Simulation summary

CoIrSc₄ (No. 123) by MACE-MPA-0 (machine-learned potential) (remark: without LO-TO splitting) -> highest optical phonon frequency at Γ 230 cm⁻¹
Fe₇Ti₆ (No. 166) by r2SCAN meta-GGA (remark: doubtful: it includes the strain energy of another functional's geometry) -> heat of formation -0.13 eV atom⁻¹
Cr₂Mo₄Ta₃ (No. 164) by DFT (PBEsol) -> volume 15.2 Å^3/atom
Al₃As₂In₃P₄ (No. 156), (0001) plane strained biaxially by +3%, remaining dimensions unchanged by MS0 -> calculated electronic band gap 1.23 eV